rev-vdW-DF2 gives TiSnPtTe6 (Cm) a volume of 28.4 Å³/atom.
PET-OMat-S (machine-learned potential) predicts that RuPrNaH$_6$ (F$\bar{4}$3m, no. 216) has a volume of 10.6 Å³/atom.
TASK gives BiN$_2$F$_5$ (Immm, no. 71) a calculated lowest direct bandgap of 3.491 eV.
CHGNet 0.3.0 (machine-learned potential) predicts that Al$_3$Ni$_2$Co$_3$Ti$_2$ (P4mm, no. 99) (+1.5% uniaxial strain along [100]) has an E(ε) − E(0) of 0.366 meV per atom and a stress along the uniaxial loading direction (positive for tension) of 0.650 GPa.